DFT results

Calculations on a (100) slab of Ti5AlSn2 (I4/mcm, #140) (10.5 Å slab) with r2SCAN+D3(BJ)-ATM yield a density of states within about 0.2 eV of the Fermi level of 1.288 states/eV per atom.